Pd3Ni3GeSi2 (#6), +3% strain applied along the [100] axis
functional: PET-OMat-S (machine-learned potential)
strain energy per atom: 2.973 meV atom⁻¹
uniaxial stress (tension positive): 2.617 GPa

B3PAs2 (#44), biaxial ε_∥ = +0.8%, (100) plane
functional: PBEsol+D3(BJ)
strain energy per atom: 1.869 meV atom⁻¹
mean in-plane normal stress in the tension-positive convention: 3.067 GPa

magnesium zinc oxide MgZn2O3 (#36), biaxial ε_∥ = -1.5%, (001) plane
functional: GGA-PBE
strain energy per atom: 3.791 meV atom⁻¹
mean in-plane normal stress in the tension-positive convention: -3.188 GPa

ordered Sn0.2Ge0.8 (#160), biaxial ε_∥ = +2.4%, (010) plane
functional: GGA-PBE
strain energy per atom: 8.868 meV atom⁻¹
mean in-plane normal stress in the tension-positive convention: 2.225 GPa